{"compound": "fluorite-type SiO2", "method": "PBE", "energy relative to the P1 phase [meV/atom]": 1169}